Simulation summary

glassy InGaZnO4, O atom (bonded to 2 In and 2 Zn at 1.97 to 2.17 Å), quenched structure 4, no defects; r2SCAN (remark: such values missed their lab check; a learned potential made the glass); ¹⁷O C_Q 3.34 MHz; EFG asymmetry parameter η 0.87
clean Ru(0001), reaction HfCp(NMe2)3 → C11H22HfN3* + H* (by C-H scission; HfCp(NMe2)3 = (cyclopentadienyl)tris(dimethylamido)hafnium) at a full inhibitor layer of iodoethane (bound by EtI → C2H4* + I* + ½ H2; 2.5 per nm²), A = 1.57 nm², P = 10 Pa; transition-state theory on optB88-vdW//r2SCAN+rVV10 (remark: not checked against measurements; an unconfirmed saddle; with estimated vibrations); Arrhenius activation energy of the reaction from the adsorbed state at 250 °C 0.63 eV; log10 of the rate constant from the adsorbed state in s⁻¹ at 250 °C 2.3; log10 of the reaction probability per surface collision at 250 °C -8.3
amorphous SiO2 surface bearing 4.1 OH groups per nm², reaction O-H* + BuCN → O-(BuCN·H)* (BuCN = pentanenitrile), surface cell area 1.45 nm²; r2SCAN+rVV10 (remark: this method missed its lab check on barriers; a lower path may exist; one patch of a glass that a learned potential made; the slab has a lower form); ΔE‡ (from the adsorbed state) 1.80 eV; energy of the transition state with respect to the separated reactants 0.55 eV
orthorhombic hafnium oxide (space group #29), tantalum-for-hafnium substitution (TaHf), spin magnetic moments of 0 and 1 μB in charge states +1 and 0, respectively; HISS; offset ΔQ of the potential energy curve minima for charge states +1 and 0 1.61 amu^½ Å; largest atomic displacement between the +1 and 0 charge states 0.11 angstrom
cubic boron arsenide, iron interstitial (Fe_{i}), defect conc. 1E20/cm³, zero charge, 2 unpaired e⁻; HSE06 (partly with r2SCAN force constants) + T-matrix and Boltzmann transport (remark: the same calculation in r2SCAN missed its lab check; leaves out scattering by the defect's spin or reorientation; from a small supercell, whose images affect the defect strongly); lattice thermal conductivity (LTC) at T = 200 K 219 W/(m K); lattice thermal conductivity (LTC) at T = 400 K 123 W/(m K); lattice thermal conductivity (LTC) at T = 600 K 95.9 W/(m K)
bare Si(100), with buckled dimers (p(2×2)), reaction Ge2H6 → GeH3* + GeH3*, 1.18 nm² cell; rev-vdW-DF2//r2SCAN+rVV10 (remark: r2SCAN+rVV10 missed its lab check on barriers; a lower path may exist); ΔE‡ (from the adsorbed state) 0.63 eV; energy of the transition state with respect to the separated reactants -0.04 eV
reaction Si(CH3)2(OCH(CH2N(CH3)2)(CH3))* → Si(CH3)(OCH(CH2N(CH3)2)(CH3))* + CH3* on Cu(111); r2SCAN+rVV10//rev-vdW-DF2 (remark: the same calculation in rev-vdW-DF2 missed its lab check); energy barrier for the surface reaction from the adsorbed initial state 1.11 eV